{"compound": "V4AuC2S", "space_group": "P-6m2", "system": "Fe substituting for V (site 2 of 2), 1 in 16", "method": "optPBE-vdW", "density of states within about 0.4 eV of the Fermi level [states/eV per atom]": 0.738}
{"compound": "InS₄Sc₈", "space_group": "I4/m", "system": "neutral sulfur vacancy, 26-atom cell", "method": "r2SCAN+rVV10", "density of states within about 0.4 eV of the Fermi level [states/eV per atom]": 0.710}
{"compound": "SrPtAs", "space_group": "I41md", "system": "Y substituting for Sr, 1 in 10", "method": "HSE06", "density of states within about 0.4 eV of the Fermi level [states/eV per atom]": 0.303}
{"compound": "C₆NbTa₃V₂", "space_group": "P4mm", "system": "hafnium at the vanadium position (site 1 of 2), 1 in 8", "method": "r2SCAN", "density of states within about 0.4 eV of the Fermi level [states/eV per atom]": 0.383}
{"compound": "AuBaCu", "space_group": "P6̄m2", "system": "platinum at the gold position, 1 in 8", "method": "HISS", "remark": "doubtful", "density of states within about 0.4 eV of the Fermi level [states/eV per atom]": 0.295}
{"compound": "Mo₆Se₈Y", "space_group": "R3̄", "system": "phosphorus at the selenium position (next to 3 Mo and 1 Y), 1 in 16", "method": "PBEsol", "density of states within about 0.4 eV of the Fermi level [states/eV per atom]": 0.356}
{"compound": "Ca₂InNi₄Sb₃", "space_group": "P4̄m2", "system": "neutral calcium vacancy, 30-atom cell", "method": "LDA", "density of states within about 0.4 eV of the Fermi level [states/eV per atom]": 0.602}
{"compound": "Al₅TaTi₄", "space_group": "P4/mmm", "method": "r2SCAN", "density of states within about 0.4 eV of the Fermi level [states/eV per atom]": 0.734}
{"compound": "RuYZn₂", "space_group": "I4/mmm", "method": "r2SCAN", "density of states within about 0.4 eV of the Fermi level [states/eV per atom]": 0.352}
{"compound": "Ba₂HfMoO₆", "space_group": "Fm3̄m", "method": "AM05", "density of states within about 0.4 eV of the Fermi level [states/eV per atom]": 0.495, "largest spin moment on one atom [μB]": 0.003}
{"compound": "Pt3Ag2", "space_group": "P-3m1", "system": "Ir substituting for Pt (next to 3 Ag and 9 Pt), 1 in 21", "method": "LDA", "density of states within about 0.4 eV of the Fermi level [states/eV per atom]": 0.853}
{"compound": "Co₃Pd₂", "space_group": "P6̄m2", "method": "PBEsol", "density of states within about 0.4 eV of the Fermi level [states/eV per atom]": 1.078, "spin polarisation near the Fermi level [%]": -55.98, "shear modulus (Hill average) [GPa]": 82.77, "Young's modulus (Hill average) [GPa]": 220.4, "elastic constant C11 [GPa]": 349.8, "elastic constant C12 [GPa]": 166.3}
{"compound": "La₃O₁₂Ti₄", "space_group": "Amm2", "system": "neutral hydrogen interstitial, 38-atom cell", "method": "WC", "density of states within about 0.4 eV of the Fermi level [states/eV per atom]": 0.294}
{"compound": "NbS₈Sn₃", "space_group": "C2/m", "method": "rVV10", "density of states within about 0.4 eV of the Fermi level [states/eV per atom]": 0.252, "shear modulus (Hill average) [GPa]": 20.81, "Young's modulus (Hill average) [GPa]": 52.52, "Poisson's ratio (Hill average)": 0.262}
{"compound": "BaPt4Si4", "space_group": "I4/m", "method": "r2SCAN", "density of states within about 0.4 eV of the Fermi level [states/eV per atom]": 0.255}
{"compound": "La₃Pd", "space_group": "Cmcm", "method": "OFR2", "density of states within about 0.4 eV of the Fermi level [states/eV per atom]": 1.361}
{"compound": "AlFeHfPt", "space_group": "F4̄3m", "system": "indium at the aluminum position, 1 in 8", "method": "PBEsol", "density of states within about 0.4 eV of the Fermi level [states/eV per atom]": 0.523, "spin polarisation near the Fermi level [%]": 35.39, "net spin moment of the cell [μB]": 7.96, "largest spin moment on one atom [μB]": 1.183}
{"compound": "Cu3Au-type Ir₃Sc", "system": "niobium at the scandium position, 1 in 8", "method": "r2SCAN", "density of states within about 0.4 eV of the Fermi level [states/eV per atom]": 0.851}
{"compound": "Co₃Si₅V", "space_group": "I4̄m2", "system": "palladium at the cobalt position (next to 8 Si), 1 in 12", "method": "r2SCAN+rVV10", "density of states within about 0.4 eV of the Fermi level [states/eV per atom]": 0.286}
{"compound": "WTi5C4Si2", "space_group": "P3m1", "method": "r2SCAN", "density of states within about 0.4 eV of the Fermi level [states/eV per atom]": 0.291}
{"compound": "Ag₅Mg₅Zn₂", "space_group": "C2/m", "system": "neutral magnesium vacancy (site 2 of 3), 36-atom cell", "method": "SG4", "density of states within about 0.4 eV of the Fermi level [states/eV per atom]": 0.314}
{"compound": "Al₃IrTi₂", "space_group": "P6₃/mmc", "method": "HSE06", "density of states within about 0.4 eV of the Fermi level [states/eV per atom]": 0.397, "spin polarisation near the Fermi level [%]": 24.56, "largest spin moment on one atom [μB]": 1.095}
{"compound": "Ge₄Sn₃", "space_group": "C2/m", "method": "r2SCAN", "density of states within about 0.4 eV of the Fermi level [states/eV per atom]": 0.048}
{"compound": "In₅S₇", "space_group": "C2/m", "method": "HISS", "density of states within about 0.4 eV of the Fermi level [states/eV per atom]": 0.102}
{"compound": "Cu2ZnO4", "space_group": "R3m", "system": "neutral O vacancy (site 2 of 4), 28-atom cell", "method": "PBEsol", "density of states within about 0.4 eV of the Fermi level [states/eV per atom]": 0.641}
{"compound": "AlMg₆Zn", "space_group": "P3m1", "system": "neutral zinc antisite on the magnesium site (site 2 of 2), 72-atom cell", "method": "PBEsol", "density of states within about 0.4 eV of the Fermi level [states/eV per atom]": 0.397}
{"compound": "AgMgPdSr", "space_group": "R3m", "system": "platinum at the palladium position, 1 in 8", "method": "HSE06", "density of states within about 0.4 eV of the Fermi level [states/eV per atom]": 0.330}
{"compound": "AgAl₉CuTi", "space_group": "P4mm", "system": "neutral aluminum vacancy (next to 8 Al, 2 Cu and 2 Ti), 24-atom cell", "method": "HSE06", "density of states within about 0.4 eV of the Fermi level [states/eV per atom]": 0.382}
{"compound": "Ge₆Sn", "space_group": "R3̄m", "method": "PBEsol", "density of states within about 0.4 eV of the Fermi level [states/eV per atom]": 0.072}
{"compound": "Sc4RuRh2Sn", "space_group": "R-3m", "method": "PBEsol", "density of states within about 0.4 eV of the Fermi level [states/eV per atom]": 0.500}
{"compound": "L12 Fe₃Ga", "system": "tungsten at the gallium position, 1 in 8", "method": "PBEsol", "density of states within about 0.4 eV of the Fermi level [states/eV per atom]": 0.780, "spin polarisation near the Fermi level [%]": -27.63, "net spin moment of the cell [μB]": 51.63, "largest spin moment on one atom [μB]": 2.269}
{"compound": "MgOSr₃", "space_group": "Pm3̄m", "method": "rMGGAC", "density of states within about 0.4 eV of the Fermi level [states/eV per atom]": 0.627}